Calculated properties

Ga dangling bond (backed by three N) after H addition, near the interface of Si3N4 on the polar faces of Al0.25Ga0.75N, 0.6 Å into Al0.25Ga0.75N from its metal-face (0001) plane, which forms interface 1 with Si3N4
functional: HISS
remark: one site in one model; a lower structure may be missing; not checked against measurements
passivation energy ΔE_pass w.r.t. molecular H2 at EF − E_VBM = Eg/2 in Al0.25Ga0.75N (< 0 if exothermic): -0.24 eV

magnesium on the gallium site with added hydrogen near the interface of a-SiO2 on a-InGaZnO4, a-InGaZnO4 side of interface 1, d = 2.7 Å
functional: HSE06
remark: one site in one model; not checked against measurements
passivation energy with respect to molecular H2 for EF at midgap of amorphous InGaZnO4 (exothermic < 0): -2.43 eV

P on Si's site with added H near the interface of nitrided SiO2 on the polar faces of 4H-SiC, 0.7 Å inside 4H-SiC at interface 1 with nitrided SiO2 (Si face, (0001))
functional: HISS
remark: one site in one model; not checked against measurements
ΔE_pass (molecular H2 reference, EF at 4H-SiC midgap, negative if exothermic): -0.39 eV

oxygen vacancy with an added hydrogen atom near the interface of monoclinic HfO2(001) deposited on amorphous SiO2, a-SiO2 side of interface 1, d = 0.6 Å
functional: r²SCAN
remark: one site in one model; not checked against measurements
passivation reaction energy (negative if exothermic) exchanging atoms with H2 molecules (Fermi level at mid-gap of monoclinic HfO2): 0.38 eV

Ge on Ga's site with added H near the interface of Al2O3 on cation-terminated In0.5Ga0.5As(001), 3.6 Å below interface 1 on the In0.5Ga0.5As side, top Al2O3/cation-terminated In0.5Ga0.5As(001) interface
functional: HISS
remark: one site in one model; the passivant doesn't stay bonded at the defect; includes a wider rearrangement of the stack; not checked against measurements
passivation energy ΔE_pass w.r.t. molecular H2 at EF − E_VBM = Eg/2 in In0.5Ga0.5As (< 0 if exothermic): 0.69 eV

nitrogen on the oxygen site with added hydrogen near the interface of a-HfO2 on a-InGaZn4O7, a-InGaZn4O7 side of interface 1, d = 2.7 Å
functional: HSE06
remark: one site in one model; includes a wider rearrangement of the stack; an unsure charge correction; its depth differs with its charge; the passivant doesn't stay bonded at the defect; not checked against measurements
passivation energy with respect to molecular H2 for EF at midgap of amorphous InGaZn4O7 (exothermic < 0): -2.13 eV